formula; symmetry; case; functional; result
GaInZn4O7; P63/mmc; electrons in the conduction band; r2SCAN + spin-orbit coupling; "Seebeck coefficient at 900 K (doping 1e+18 per cm³) -424 μV/K; Seebeck coefficient at 900 K (doping 1e+19 per cm³) -229 μV/K; Seebeck coefficient at 900 K (doping 1e+20 per cm³) -84 μV/K"
CeCdAsO; P4/nmm; at 300 K; DFT-r2SCAN; "median free path (heat carriers) 16 nm; median speed (heat carriers) 2.0 km/s; median lifetime (heat carriers) 7.8 ps"